Formula & Space group & System & Functional & Computed bandgap [eV] \\
\hline
ZnIr2Sn2 & P-3m1 & (10-11) surface, 12.4 Å film & DFT-HSE06 & 0.00 \\